DFT results

Q: What does r2SCAN+U give for Cs2NaMnBr6 (I4/mmm)?
A: The magnetic moment per atom is 0.4 μ_B/atom.

Q: What does DFT-r2SCAN give for VBeB4 (Pmma)?
A: The magnetic moment per atom is 0.0 μ_B/atom.

Q: What does r2SCAN+U give for LiNiF3 (R-3) (remark: the magnetic order is undecided)?
A: The magnetic moment per atom is 0.4 μ_B/atom.

Task: estimate the DFT-r2SCAN result for LiWF5 (P4/n).
Answer: magnetic moment per atom 0.0 μ_B/atom

Q: What does DFT-r2SCAN give for LiMnPtGe (F-43m)?
A: The magnetic moment per atom is 1.0 μ_B/atom.

Q: What does DFT-r2SCAN give for KLi4Eu2P4 (Immm)?
A: The magnetic moment per atom is 1.2 μ_B/atom.

Task: estimate the DFT-PBE result for DyPt2In (P63/mmc) (remark: 4f moments left out).
Answer: magnetic moment per atom 0.0 μ_B/atom

Task: estimate the DFT-r2SCAN result for Sr2AlSbO6 (Fm-3m).
Answer: magnetic moment per atom 0.0 μ_B/atom

Task: estimate the DFT-r2SCAN result for KZnCrO3 (R3m) (remark: the magnetic order is undecided).
Answer: magnetic moment per atom 0.0 μ_B/atom

Q: What does HSEsol give for Cu2ZnB2S5 (C2)?
A: The magnetic moment per atom is 0.0 μ_B/atom.

Q: What does DFT-PBE give for potassium hexabromotitanate (P21/c)?
A: The magnetic moment per atom is 0.0 μ_B/atom.

Q: What does r2SCAN+rVV10 give for LiCl·H2O (Cmcm)?
A: The magnetic moment per atom is 0.0 μ_B/atom.